- a-InGaZnO4 (cooling rate 3 K/ps), O atom (bonded to 1 In, 1 Ga and 2 Zn; 3.92 Å from the defect) at interstitial H (charge +1; as a hydroxyl; nearest metals Ga at 2.5 Å, Zn at 2.7 Å, Zn at 2.7 Å, In at 2.8 Å and Zn at 2.8 Å): r²SCAN (remark: not checked against measurements; a learned potential made the glass; without the cell's charged background, about 0.2 eV higher per unit of positive charge; with the core hole its sign may differ) initial-state ΔBE(O 1s) vs. the O mean in the defect-free film -0.03 eV, O 1s binding energy shift in the initial-state approximation, relative to the same atom without the defect 0.10 eV